DFT results

| Formula | Space group | System | Method | Cleavage energy Ecl [J m-2] |
|---|---|---|---|---|
| Ti2Mo3S10 | Cm | sheet, 1 layer | r2SCAN+D3(BJ) | 0.47 |